Simulation summary

compound  symmetry  case  theory  remark  result
zinc blende GeSi  -  Cr incorporated on the Ge sublattice (Cr$_{\mathrm{Ge}}$)  HSE06  unreliable, as a larger cell changes the relaxation energy greatly; this method missed its lab check on levels  avg. phonon energy (h⁺ capture at q = -1) 27 meV
zinc-blende BP  F-43m  Zn on B's site  HSE06  unreliable, as a larger cell changes the relaxation energy greatly; not checked against measurements  average phonon energy ⟨ħω⟩ for electron trapping at a defect of charge 0 79 meV